Computed values

We ran PBE0-D3(BJ) on r²SCAN+rVV10 geometries on one H2 molecule in H-free amorphous silicon oxycarbide with 9 at.% C (Si42C10O64 model) (min.-energy site, 1 cell, d(center–nearest atom) = 3.05 Å in pristine glass, min. contact d(H···O) = 2.75 Å) (remark: not checked against measurements; the glass is a bond-switching model) and found that its insertion energy (from the gas phase, negative when bound) is -0.14 eV.
We ran rev-vdW-DF2 on chlorine transfer to the surface (SiH3Cl* → SiH3* + Cl*) on tetragonal MoSi2(112) with Si termination and an initial Si adatom density of 16.9 nm⁻² (surface cell area 1.24 nm²) (remark: this method missed its lab check on clean surfaces' barriers; the surface itself rearranges; the layer rearranges into a lower form than its reference; the layer has a lower arrangement that the search missed; counts from the reactant's rearranged layer) and found that its E_a from the adsorbed reactant is 0.64 eV and its reverse reaction barrier with respect to separately adsorbed products is 2.01 eV.
When palladium at the coincidence-lattice interface of copper (111) with the nitrogen-terminated (111) face of TiN (substituting at the Cu site of greatest compression, areal density one solute per 0.66 nm², 4:3 cell matching, rotation angle 30°, TiN in-plane strains of -2.4% and -2.4%) is calculated with r2SCAN meta-GGA (remark: not checked against measurements; an idealized interface, with no sites tried inside the TiN), the segregation energy relative to a substitutional site in bulk Cu (negative = favorable segregation) is 0.46 eV.
When CH2CHCH* on Al/Ni-terminated NiAl(110) precovered with 6.4 Al(CH3)/nm² (surface cell area 0.94 nm²) is calculated with RPBE//rev-vdW-DF2 (remark: the same calculation in rev-vdW-DF2 missed its lab check on clean surfaces; the layer rearranges into a higher form than its reference, and a lower one may exist; an adsorbed state may be short-lived), the ΔE_f [CH4(g)/H2(g) reference] is 6.42 eV and the coverage-induced change in adsorption energy from the clean surface (positive if weaker) is 1.88 eV.
We ran r2SCAN meta-GGA on an O atom (bonded to 2 In, 1 Ga and 1 Zn; to 1 In, 1 Ga and 1 Zn without the defect; 2.69 Å from the defect) at an O vacancy (charge +2; the missing O was bonded to 2 In, 1 Ga and 1 Zn; nearest metals In at 2.2 Å, Ga at 2.3 Å, In at 2.3 Å, Zn at 2.9 Å and Zn at 3.4 Å) in amorphous indium gallium zinc oxide with an atomic ratio of In:Ga:Zn = 2:1:3 (remark: such values missed their lab check; a learned potential made the glass; includes a lasting rearrangement of the glass) and found that its nuclear quadrupole coupling constant C_Q of ¹⁷O is 1.47 MHz and its quadrupolar asymmetry parameter η_Q is 0.66.
We ran GGA-PBEsol on wurtzite GaN doped with 4.17% B on the cation sites ((0001) epitaxial film, biaxial strain of +3%, alloy modelled by one Ga46B2N48 SQS, spatially uniform P reversal passing through hexagonal BN-like layers) and found that its switched charge density along c divided by two (P_s) is 125.5 μC/cm2.
When gaseous cyclo[CH(SiCl3)CHCHCHCH] (p = 10 Pa, p(N2) = 100 Pa) is calculated with unimolecular rate theory on r²SCAN-D4//PBE0-D3(BJ) (remark: the same calculation in ωB97M-V missed its lab check on main-group rates; faster routes may be missing), the upper-limit log10 k_tot (k_tot in s⁻¹), single-step unimolecular dissociation, all channels, 100 °C is -19.9, the upper-limit log10 k_tot (k_tot in s⁻¹), single-step unimolecular dissociation, all channels, 200 °C is -11.5, the upper-limit log10 k_tot (k_tot in s⁻¹), single-step unimolecular dissociation, all channels, 300 °C is -6.0, the upper-limit log10 k_tot (k_tot in s⁻¹), single-step unimolecular dissociation, all channels, 400 °C is -2.2 and the T(k_tot,upper = 0.01 s⁻¹) for one-step unimolecular decomposition is 405 °C.
We ran r²SCAN+rVV10 on O-deficient Sc-doped monoclinic HfO2 (P21/c), 6.25% of cations replaced by Sc, 1.56% of O sites vacant to balance the dopant and 1.56% more vacant and uncompensated (0 GPa, Hf30Sc2O62 quasirandom supercell, single configuration) (remark: not checked against measurements) and found that its smallest pseudocubic lattice constant is 5.095 Å, its intermediate pseudocubic lattice parameter is 5.171 Å and its long-axis lattice parameter of the pseudocubic cell is 5.257 Å.
We ran binary-encounter-Bethe (BEB) theory on Hartree-Fock orbitals with an ωB97M-V threshold on gaseous ZnCl2(PH3) (name: dichloro(phosphine)zinc) (remark: not checked against measurements) and found that its electron-impact total ionization cross section (TICS) at 12 eV is 0.292 Å², its electron-impact total ionization cross section (TICS) at 15 eV is 2.02 Å², its electron-impact total ionization cross section (TICS) at 20 eV is 5.21 Å², its electron-impact total ionization cross section (TICS) at 30 eV is 9.44 Å², its electron-impact total ionization cross section (TICS) at 50 eV is 12.8 Å² and its electron-impact total ionization cross section (TICS) at 70 eV is 13.4 Å².
When one impact of a neutral 14 eV Ar atom on (0001) facet of a graphite crystal (impact at 60° to the surface normal on a slab at 0 K, incoming line at perpendicular distances of 1.62 and 0.99 Å from two uppermost C atoms, depth positive below the highest host atom and negative above) is calculated with r²SCAN molecular dynamics (remark: one trajectory, not a mean), the kinetic energy carried by the projectile 51.2 fs into the trajectory is 9.76 eV, the kinetic energy carried by the projectile 70.5 fs into the trajectory is 9.38 eV, the kinetic energy carried by the projectile 89.8 fs into the trajectory is 9.43 eV, the kinetic energy carried by the projectile 109 fs into the trajectory is 9.48 eV and the kinetic energy carried by the projectile 128.2 fs into the trajectory is 9.48 eV.
When the aqueous cleavage of the Si-Si bond of Si(OH)3-SiH2CH3 (a cluster model of carbon-doped silicon) by OH⁻ (3 extra explicit H2O, [etchant] = 1 M, associative alternative to the lowest pathway found) is calculated with r²SCAN-D4/SMD//B3LYP-D4 (remark: this method missed its lab check), the overall free-energy barrier ΔG‡ (25 °C, largest climb from the reactants or any earlier minimum) is 58.6 kJ mol⁻¹.
When the reaction AlH(Cp)* → Al(Cp)* + H* on Al-terminated θ-CuAl2(001) is calculated with RPBE//rev-vdW-DF2, the E_a from the adsorbed reactant is 0.28 eV.
When a rutile TiO2 supercell (8 formula units) with 1 P substituting for Ti and 1 N for O (minimum-energy configuration among those examined, no residual stress, sp. gr. P1, rutile parent-cell axes (a ≤ b)) is calculated with r²SCAN+rVV10 (remark: not checked against measurements), the unit-cell dimension a is 4.583 Å, the unit-cell dimension b is 4.666 Å, the lattice parameter c is 2.931 Å, the V_f.u. is 31.31 Å3 and the maximum deviation of the cell angles from 90° is 1.9 deg.
We ran HSE06 ΔSCF on r²SCAN+rVV10 geometries on a C atom (in C10H31N5Ta; bonded to 3 H and N; one of 10 alike) of reacted Ta(NMe2)5 (turned into C10H31N5Ta (with H from the slab, on O)) on Al2O3 (amorphous, 7.2 surface OH per nm²) (surface coverage 0.45 nm⁻²) (remark: not checked against measurements; one small patch, and a learned potential made the glass; the surface is metastable, as it has a lower form; other products may be lower) and found that its core-level C 1s binding-energy shift (relative to C bonded to 3 H and N in gaseous Ta(NMe2)5) is 0.05 eV.
We ran PBE0-D3(BJ)//ωB97X-D3(BJ) on the gas-phase dissociative electron attachment e⁻ + MoCpCl(CO)3 → MoCp(CO)3 + Cl⁻ (remark: not checked against measurements) and found that its reaction threshold energy from thermochemistry at 0 K is -0.44 eV.
We ran r2SCAN meta-GGA on the As interstitial in normal spinel MgAl2O4 (remark: the spin is unsure; a lower state may be missing) and found that its no. of unpaired e⁻ (charge +5) is 0.0, its no. of unpaired e⁻ (charge +3) is 0.0, its no. of unpaired e⁻ (charge +2) is 1, its no. of unpaired e⁻ (charge +1) is 0.0, its no. of unpaired e⁻ (charge 0) is 1 and its no. of unpaired e⁻ (charge -1) is 0.0.
We ran DD-RSH-CAM on Mo replacing Y in cubic Y2O3 (site 8a, first coordination shell 6 × O, average site–O distance 2.28 Å) and found that its highest stable charge state is 3 e.
We ran B2GP-PLYP-D3(BJ)//ωB97X-D3(BJ) on gaseous LaF2 (name: lanthanum difluoride) (remark: this method's mean absolute error is over its lab check's limit) and found that its adiabatic IP is 5.70 eV.
When monoclinic (P21/c) Hf0.5Zr0.5O2 with Y on 6.25% of the cation sites and compensating vacancies on 1.56% of the O sites (clamped to the polar phase's (111) plane at +3% biaxial strain, in its own lowest orientation, one quasi-random Hf15Zr15Y2O63 cell) is calculated with HSE06 on r²SCAN+rVV10 geometries (remark: not checked against measurements), the offset of the highest occupied level from that of the polar Pca2_1 film, aligned at the anions is -0.16 eV and the anion-aligned conduction band edge, with the polar Pca21 film's conduction band edge as zero is 0.19 eV.
When the cell's unreacted Si-H bonds (8, held in place) around the step SiH2Cl2(g) → SiHCl2* + H* (at two bonded surface atoms (bare Ge and bare Ge)) on otherwise hydrogen-terminated Si(110) surface (cell area 1.3 nm²) is calculated with PBEsol Born charges (remark: not checked against measurements; the product may have lower forms; rough, from few k-points), the total stretching-mode intensity I_IR after the reaction step (surface-normal field) is 44 km/mol.
When Hf0.5Zr0.5O2:Be (6.25 cat%) in the monoclinic P21/c phase with compensating V_O on 3.12% of sites (0 GPa, Hf15Zr15Be2O62 quasirandom supercell, single configuration) is calculated with GGA-PBEsol (remark: not checked against measurements), the ⟨ε_∞⟩ is 4.93.
We ran r²SCAN ΔSCF on r²SCAN+rVV10 geometries on a surface Mo atom (bonded to 10 Mo, and to C and O of the adsorbate; 0.1 Å above the adsorbate-free surface's top heavy atom) beside intact adsorbed acetic acid on bare (110)-oriented molybdenum surface (surface coverage 0.89 nm⁻²) and found that its Mo 3d5/2 binding energy (referenced to the Fermi level, calibrated to one measured line) is 227.80 eV, its Mo 3d5/2 binding energy shift relative to the substrate peak is -0.10 eV, its initial-state part of BE(Mo 3d5/2) − BE(substrate Mo 3d5/2) is 0.02 eV and its final-state term of ΔE_B(Mo 3d5/2) relative to the substrate peak is -0.12 eV.
We ran HSE06 hybrid DFT on migration of the Te_Ge–V_Ge pair in diamond-cubic Ge (path: the lowest for long-range travel, charge -2) (remark: the same calculation in r2SCAN missed its lab check) and found that its migration volume (positive if pressure raises the barrier) is -0.5 Å3, its minimum ∂E_m/∂ε_biax over orientations, (001) plane, tensile strain positive is -3 meV/%, its strain derivative of the migration barrier for biaxial strain in the (001) plane (tensile positive), maximum over orientations is 13 meV/%, its min. dE_m/dε over orientations (uniaxial stress ∥ [110], tensile ε > 0) is -27 meV/% and its max. dE_m/dε over orientations (uniaxial stress ∥ [110], tensile ε > 0) is 26 meV/%.
When tetragonal P42/nmc Hf0.5Zr0.5O2 with Sc and Ta substituting 3.12% and 3.12% of the cations, respectively (0 GPa, Hf15Zr15ScTaO64 quasirandom supercell, single configuration) is calculated with GGA-PBEsol (remark: the same calculation in r2SCAN+rVV10 missed its lab check), the energy relative to the polar o-phase (Pca2_1) is 51.2 meV per formula unit.